Calculations on hexagonal ZnO [P63mc] (hexagonal wurtzite, shear plane (0001), shear direction [2-1-10], cell otherwise free to deform) with r2SCAN yield a d(Zn–O) of the most stretched bond at shear strain γ = 31.5% of 2.008 Å.